First-principles data

Zr3AlN (space group Cmcm), neutral Zr vacancy, site 8f at 0 0.37 0.04, Zr-rich
functional: r2SCAN meta-GGA
formation energy: 3.71 eV

BaCu2GeS4 (space group P3121), Ge on Cu's site
functional: r²SCAN with HSE06 band edges
transition level above valence band (+1/0): 1.52 eV
transition level below conduction band (+1/0): 0.87 eV
transition level above valence band (0/-1): 2.16 eV
transition level below conduction band (0/-1): 0.22 eV

AIS (space group R-3m), S-on-In antisite (S_In), growth conditions giving the lowest defect formation energy
functional: r²SCAN with HSE06 band edges
remark: further charges may be stable
formation energy with Fermi level in mid gap: 1.20 eV

chalcopyrite silver aluminium selenide (space group I-42d), H interstitial defect (H_i), growth conditions giving the lowest defect formation energy
functional: r²SCAN with HSE06 band edges
remark: further charges may be stable
formation energy with Fermi level at valence band top (charge +1): 0.57 eV
formation energy with Fermi level at valence band top (charge -1): 3.38 eV